First-principles data

According to PBEsol, Si: the Si(001) surface with 1 B, 1 C, 1 Si and 1 H added, structure c4b8b2 has a total energy change from the initial state of -0.04 eV.
At the PBEsol level, HfO2: monoclinic HfO2 with 1 Ag, 1 F and 1 H added, in charge state +2, structure 152422 shows a total energy change from the initial state of 0.36 eV.
According to PBEsol, GaN: GaN with 3 F added and 1 Ga removed, in charge state +1, structure e987ab has a total energy change from the initial state of -0.24 eV.
According to DFT-r2SCAN, MoS2: monolayer MoS2 with 3 Mo removed, structure fb94e3 has a total energy change from the initial state of 0.43 eV.